Calculated properties

| Formula | Symmetry | Case | Method | Remark | Result |
|---|---|---|---|---|---|
| KAg₂SbSe₄ | I4̄2m | -0.5% biaxial strain in the (100) plane | r²SCAN-L | - | volume 29.5 Å³ per atom |
| Mn₂C | I4/mcm | - | mBEEF | - | formation energy 0.34 eV per atom |
| ZrSn₂Te₆ | C2/m | - | rVV10 | - | density 6.149 g/cm³; mean distance to the nearest neighbour 3.005 Å; lattice constant a 14.29 Å; lattice constant b 4.165 Å; lattice constant c 10.04 Å; β of the conventional cell 98.19 ° |
| SrH₄O₂Cl₂ | C2/m | - | GGA-PBEsol | - | mean distance to the nearest neighbour 1.408 Å; lattice constant c 4.358 Å; mean distance from Cl to its 2 nearest neighbours 2.129 Å |
| Al₄AsS₃ | I4/mmm | +3.6% uniaxial strain along [001], other dimensions held | GGA-PBEsol | - | density of states within about 0.2 eV of the Fermi level 0.326 states/eV per atom; energy relative to the unstrained cell 9.240 meV/atom; uniaxial stress, positive in tension 4.457 GPa |
| In₃AlN₃Sb | Cm | - | GGA-PBEsol | - | lowest optical phonon at the zone centre (negative if imaginary) 71.96 cm⁻¹ |
| Ge₄SnS₃Se₂ | Imm2 | - | PET-OMAD-S (machine-learned potential) | - | formation energy -0.29 eV per atom |
| HfMoS₃Te | P3m1 | at 2 GPa | r²SCAN+D3(BJ) | without LO-TO splitting | highest zone-center phonon frequency 443 cm⁻¹ |
| Zr5In | P-62m | - | r²SCAN | - | density of states within about 0.2 eV of the Fermi level 0.764 states/eV per atom; Drude plasma energy (mean over directions) 2.509 eV; Drude plasma energy (in the basal plane) 2.344 eV; Drude plasma energy (along c) 2.809 eV; resistivity times mean free path, ρλ (mean over directions) 22.41 10⁻¹⁶ Ω m²; resistivity times mean free path, ρλ (in the basal plane) 24.51 10⁻¹⁶ Ω m² |
| CdHg2ZnTe4 | P-4m2 | +2% biaxial strain in the (110) plane, other dimensions held | r²SCAN+rVV10+SOC | doubtful: the gap is so narrow that the bands may be crossed or inverted | computed smallest direct gap 0.026 eV |
| Ca6TiO8 | Fm-3m | - | r²SCAN | without LO-TO splitting | highest zone-center phonon frequency 587 cm⁻¹ |
| Mn3SnGe2 | P6/mmm | - | GGA-PBEsol | - | bulk modulus 143 GPa |
| PoTeSe₄ | P2/m | +5.4% shear strain between [100] and [010] | B3PW91 | doubtful: the k-points may have missed a band edge, or a crossing of bands | computed band gap 0.95 eV |
| CdAlPSe | R3m | - | PET-OMat-S (machine-learned potential) | - | volume 24.6 Å³ per atom |
| ScAlN₂ | Amm2 | - | PET-OMAD-S (machine-learned potential) | - | volume 9.9 Å³ per atom |
| Hf2GaN | P63/mmc | +1.5% uniaxial strain along [1-100] | r²SCAN | - | energy relative to the unstrained cell 2.724 meV/atom; uniaxial stress, positive in tension 3.789 GPa |
| Pd₂AgAu | P2/m | - | HSE06 | without LO-TO splitting | highest zone-center phonon frequency 197 cm⁻¹ |
| Ti3Au | P4/mmm | on the lattice of Ti3Cu | r²SCAN | without LO-TO splitting | highest zone-center phonon frequency 321 cm⁻¹ |
| Ti₄PtS₅Se₅ | P3m1 | - | sX-LDA | - | computed band gap 0.00 eV |
| PoAl₂S₄ | I4/m | - | optB88-vdW | - | elastic constant C33 102.8 GPa; elastic constant C44 21.66 GPa; Poisson's ratio (Hill average) 0.188; longitudinal speed of sound in a polycrystal 3.981 km/s; transverse speed of sound in a polycrystal 2.469 km/s; elastic Debye temperature 281.8 K |
| cubic spinel Ge₃N₄ | - | - | r²SCAN | - | lowest optical phonon at the zone centre (negative if imaginary) 153.9 cm⁻¹; mean lattice thermal conductivity at 300 K 53.53 W/(m K); mean lattice thermal conductivity at 300 K with a single isotope of each element 57.66 W/(m K) |
| ScCuSi | P63/mmc | -0.8% biaxial strain in the (0001) plane | rSCAN | - | density of states within about 0.2 eV of the Fermi level 0.398 states/eV per atom; energy relative to the unstrained cell 1.769 meV/atom; mean in-plane stress, positive in tension -2.046 GPa |
| GePtO₄ | I4₁md | - | HSEsol | - | computed band gap 2.90 eV |
| BeCdSSe | Pmc2₁ | - | r²SCAN | - | hole mass (harmonic mean over directions) 0.480 m_e |